Simulation summary

crystal, system, functional, remark, result
wurtzite GaN, "complex formed by a Mn-for-Ga substitution and a missing Ga atom, charge -3, spin 2, about Cs symmetry, nucleus: Ga with 4 N at 1.85 to 1.99 Å, 3.11 Å from the atom with the most spin, mean of 2 alike", HSE, may be spin-contaminated, ⁶⁹Ga nuclear quadrupole coupling eQV_zz/h -32.9 MHz; asymmetry of the EFG tensor 0.27; N↑ − N↓ in the atom's Voronoi cell 0.008 electrons; s-orbital spin population in the atom's PAW sphere 0.002 electrons; site-projected net spin of p character (PAW sphere) 0.003 electrons; d-orbital spin population in the atom's PAW sphere 0.002 electrons
monoclinic Ga₂O₃, "Rh-for-Ga substitution, charge +1, spin 1/2, on the Ga site with 6 O at a mean 2.00 Å, about Cs symmetry, nucleus: Ga with 6 O at 1.92 to 2.10 Å, 3.08 Å from the atom with the most spin, mean of 2 alike", DD-PBE0 on HSE06 geometries, -, ⁶⁹Ga nuclear quadrupole coupling eQV_zz/h 12.6 MHz; N↑ − N↓ in the atom's Voronoi cell -0.001 electrons